DFT results

Crystal; Case; Theory; Remark; Result
fluorine incorporated in place of oxygen in a low-density amorphous InGaZnO₄ network (mass density 5.53 g/cm³); per-site values, averaged; HISS; "a learned potential made the glass; not checked against measurements; some of its traps are shallow in r2SCAN, and may ionise in a larger cell"; transition level ε(+1/-1) measured down from the CBM -0.26 eV
N occupying the oxygen site in amorphous 2:1:3 In-Ga-Zn oxide; O site, first coordination shell in the undefected structure: 2 Zn (1.88, 1.92 Å) + 1 In (2.04 Å); r2SCAN; "a learned potential made the glass; not checked against measurements, and a related check on crystals missed; the RPA puts such levels lower in energy; one site in one model; includes a lasting rearrangement of the glass"; transition level ε(+1/-1) measured down from the CBM -0.20 eV
oxygen interstitial defect in amorphous In-Ga-Zn oxide of metal composition In:Ga:Zn = 2:3:1; site where the 0 charge state forms a peroxide anion, each O coordinated to two In, at 2.16 and 2.26 Å for one O and 2.16 and 2.24 Å for the other; HISS; "a learned potential made the glass; not checked against measurements, and a related check on crystals missed; one site in one model"; "transition level ε(0/-2) measured down from the CBM 1.84 eV; transition level ε(0/-2) measured from the VBM 1.82 eV"
O₂ as a molecular interstitial in an amorphous oxide with cation composition In:Zn = 5:1; mean of void-adjacent sites; r2SCAN; "a learned potential made the glass; not checked against measurements, and a related check on crystals missed"; "transition level ε(0/-2) measured down from the CBM 0.01 eV; transition level ε(0/-1) measured down from the CBM 0.19 eV; transition level ε(-1/-2) measured down from the CBM -0.15 eV"
In on B's site in free-standing monolayer h-BN; -; HSE06; "the electrons may not be bound; the conduction band edge is a weakly bound state; such values missed their lab check"; transition level ε(-1/-2) measured down from the CBM -0.57 eV
peroxide O-O bond arising from self-trapping of holes (net charge +2) in amorphous In-Ga-Zn-O with [In]:[Ga]:[Zn] = 10:1:1; within a few angstroms of a valence-band-edge oxygen atom, originally with one gallium neighbor at 1.89 Å and indium neighbors at 2.10, 2.25 and 2.38 Å; HSE06; "a learned potential made the glass; not checked against measurements, and a related check on crystals missed; a single hole may be bound too weakly; one site in one model; includes a lasting rearrangement of the glass"; "transition level ε(+2/+1) measured down from the CBM 0.79 eV; transition level ε(+2/+1) measured from the VBM 1.37 eV"
substitutional N on the O site in amorphous In-Ga-O (In:Ga = 1:1); O site, first coordination shell in the undefected structure: 2 Ga (1.84, 1.84 Å) + 1 In (2.18 Å); DD-PBE0; "a learned potential made the glass; not checked against measurements, and a related check on crystals missed; a single hole may be bound too weakly; one site in one model; includes a lasting rearrangement of the glass"; "transition level ε(+1/0) measured down from the CBM 0.78 eV; transition level ε(+1/0) measured from the VBM 2.96 eV"
F on O's site in amorphous In-Ga-Zn oxide (In:Ga:Zn = 1:2:1); at an O site originally bonded to Ga at 1.82 Å, Ga at 1.90 Å, In at 2.20 Å; HISS; "a learned potential made the glass; not checked against measurements; one site in one model; the ion has left its site, so it's more like an interstitial near a neutral vacancy"; transition level ε(+1/-1) measured down from the CBM -0.38 eV
substitutional N on the O site in amorphous In-Ga-O (In:Ga = 2:1); O site, first coordination shell in the undefected structure: 2 Ga (1.92, 1.94 Å) + 1 In (2.06 Å); r2SCAN; "a learned potential made the glass; not checked against measurements, and a related check on crystals missed; the RPA puts such levels lower in energy; one site in one model; in a larger cell the conduction band may take its electrons"; transition level ε(+1/-1) measured down from the CBM -0.13 eV